Calculated properties

Calculations on orthorhombic NiPdSi [Pnma, no. 62] with r²SCAN yield a net magnetic moment of 0.00 μB per atom.
With r2SCAN+rVV10, we obtain for monoclinic O5Pd3Sn [P2/m, no. 10] a net magnetic moment of 0.00 μB per atom.
Calculations on monoclinic GeSe4Si [P2_1/c, no. 14] with r²SCAN yield a net magnetic moment of 0.00 μB per atom.
With r²SCAN, we obtain for triclinic BaSi2Y3 [P-1, no. 2] a net magnetic moment of 0.01 μB per atom.
Calculations on cubic CoCu3Mg2 [P-43m, no. 215] with r²SCAN (remark: the magnetic order is undecided) yield a net magnetic moment of 0.00 μB per atom.
Calculations on TiPt3 [P63/mmc] with r²SCAN yield a net magnetic moment of 0.00 μB per atom.
With r2SCAN+U, we obtain for monoclinic Cr3FeLi12O20Ti4 [Pm, no. 6] (remark: the magnetic order is undecided) a net magnetic moment of 0.05 μB per atom.
Calculations on VCrGe2 [Cmmm] with r²SCAN yield a net magnetic moment of 0.29 μB per atom.
Calculations on ZnBeO2 [P42/mmc] with r2SCAN+rVV10 yield a net magnetic moment of 0.00 μB per atom.
With HSE06, we obtain for tetragonal CsO2Ru [I-42d, no. 122] a net magnetic moment of 0.00 μB per atom.
Calculations on Sc2Te2S [Ibca] with r2SCAN+rVV10 yield a net magnetic moment of 0.00 μB per atom.
Calculations on monoclinic F7TaTi [P2_1, no. 4] with r2SCAN+U+rVV10 yield a net magnetic moment of 0.00 μB per atom.
With r²SCAN, we obtain for orthorhombic AuIn2Zr2 [Pmm2, no. 25] a net magnetic moment of 0.00 μB per atom.
Calculations on trigonal CGeSn [P-3, no. 147] with r²SCAN yield a net magnetic moment of 0.00 μB per atom.
Calculations on YZn4Ge2 [Cmc21] with r²SCAN yield a net magnetic moment of 0.00 μB per atom.
Calculations on rhombohedral CoNi3O4 [R-3m, no. 166] with HSE06 yield a net magnetic moment of 0.12 μB per atom.